DFT results

compound  symmetry  system  functional  remark  result
tetragonal tetratantalum hafnium pentacarbide  I4/m  (100)-oriented surface, t_film = 10.6 Å  PBEsol  -  surface energy γ 2.62 J m-2
Ti4GaC2As  P-6m2  Ta substituting for Ti (site 2 of 2), 1 in 16  SG4  -  substitution energy 0.18 eV
VNbO4  Pbcn  (010) surface, 17.2 Å film  r2SCAN  -  ⟨d_NN⟩ 1.922 angstrom; film thickness (nucleus to nucleus) 16.13 angstrom; minimum interatomic distance 1.827 angstrom
hexagonal GaCo3Sc2  P63/mmc  -  PET-OMat-S (machine-learned potential)  doubtful: it relaxed to a cell whose proportions differ from the given one's by over 8%  incompressibility 125 GPa
tetragonal Rh5Y2P2  P4/mmm  neutral H at an interstitial site, 36-atom supercell  r²SCAN+SOC  -  DOS near E_F (about ±0.4 eV) 0.414 states/eV per atom
monoclinic Hg7Se3Te4  Cm  substitutional Li on the Hg site (site 6 of 7), 1 out of 21  r2SCAN  -  substitution energy -1.26 eV
Pd3In7  Im-3m  Ta substituting for In (7-fold site), 1 in 28  PBEsol  -  DOS near E_F (about ±0.4 eV) 0.300 states/eV per atom
hexagonal CrMo2VN4  P-6m2  substitutional Nb on the Mo site, 1 out of 8  HSE06  -  DOS near E_F (about ±0.4 eV) 0.335 states/eV per atom
SrIn5  Cmmm  -  HSE06  -  computed E_g 0.00 eV
tetragonal PtCoFe  I4mm  -  r2SCAN  -  magnetic moment 1.72 μB per atom
monoclinic AlRb6Sb3  P21/m  -  HSE06  -  computed widest DOS gap near the Fermi level E_F 0.884 eV; computed energy separation between the highest filled and lowest empty states 0.884 eV
tetragonal CrTa8  I4/mmm  -  MACE-MPA-0 (machine-learned potential)  -  volume 17.5 Å³/atom
orthorhombic copper(III) oxide  Fdd2  (010)-oriented surface, t_film = 14.9 Å  SevenNet-l3i5 (machine-learned potential)  -  surface energy γ 1.00 J m-2
monoclinic CaSrGe2N2  P21/m  -  PET-OMat-S (machine-learned potential)  -  volume 17.5 Å³/atom
cubic RhLiNa2H6  Fm-3m  (110)-oriented surface, t_film = 5.1 Å  HSEsol  -  CBM depth below vacuum 1.67 eV
monoclinic HfAl6SrO12  C2  neutral O-site vacancy (site 2 of 6), 40-atom supercell, elemental reference states  PBEsol  -  formation energy 5.95 eV
trigonal CrTaP  P31m  -  r2SCAN  doubtful: the cells may be in different spin or electronic states, so their differences needn't come from the stated change  maximum site-projected spin moment 0.000 μB
monoclinic AsP5  Cm  -  rev-vdW-DF2  -  ΔH_f 0.03 eV per atom
cubic FeRuZrSc  F-43m  (110)-oriented surface, t_film = 6.7 Å  HSE03  -  magnetic moment 0.45 μB per atom
rhombohedral GeBi2Te4  R-3m  substitutional Si on the Bi site, 1 out of 8  HSE06  doubtful: it includes the strain energy of another functional's geometry  substitution energy 1.40 eV
trigonal niobium monosulfide  P-3m1  substitutional Hf on the Nb site, 1 out of 18  PBEsol  -  substitution energy -0.89 eV
orthorhombic MoW2NbS8  Pmm2  neutral S antisite on the W site (site 1 of 2), 24-atom supercell  GFN1-xTB (tight binding)  -  DOS near E_F (about ±0.4 eV) 0.454 states/eV per atom
cubic NpCs2Br6  Fm-3m  (111)-oriented surface, t_film = 19.0 Å  PBEsol  doubtful: the run may have ended in a false, metastable or unconverged electronic or spin state  computed E_g 0.20 eV
Bi2Se2Te  -  substitutional S on the Se site (3-fold site) in a sheet, 12.5% S doping  BLYP  doubtful  VBM depth below vacuum 5.11 eV